First-principles data

* W(CH3)6/N2O process for W, W(CH3)6(g) + 12 N2O(g) → W(s) + 6 CO2(g) + 9 H2(g) + 12 N2(g): RPBE//rev-vdW-DF2 (remark: this method missed its lab check, putting depositions too far uphill) ΔE_rxn (electronic) -28.76 eV, reaction free energy at 200 °C with each gas at 1 bar -39.40 eV, reaction free energy at 300 °C with each gas at 1 bar -41.20 eV, reaction free energy at 400 °C with each gas at 1 bar -43.04 eV
* the reaction MoH2Cp2(g) + 2 SiH3CH3(g) → MoSi2(s) + 12/5 CpH(g) + 24/5 H2(g): r2SCAN+rVV10//rev-vdW-DF2 (remark: this method missed its lab check, putting depositions too far uphill) ΔE_rxn (electronic) 0.70 eV, reaction free energy at 200 °C with each gas at 1 bar -1.96 eV, reaction free energy at 300 °C with each gas at 1 bar -2.44 eV, reaction free energy at 400 °C with each gas at 1 bar -2.92 eV